{"compound": "Magnéli phase tetravanadium heptoxide", "method": "r2SCAN meta-GGA", "shear modulus G [GPa]": 88, "modulus of elasticity [GPa]": 232}
{"compound": "KCaBi", "space_group": "P4/nmm", "method": "HSE06 hybrid DFT", "mean atomic volume [Å^3/atom]": 41.2}
{"compound": "Pd2SnBi", "space_group": "Pmmn", "method": "r2SCAN+rVV10", "mean atomic volume [Å^3/atom]": 21.0}
{"compound": "Y2GeAs", "space_group": "Cmcm", "method": "r2SCAN+rVV10, for the best-conducting or the mean polarisation", "remark": "above a zero of ε1 at 0.77 eV that is too damped to count", "Epl of the lowest plasmon mode (best-conducting or average polarization) [eV]": 15.93}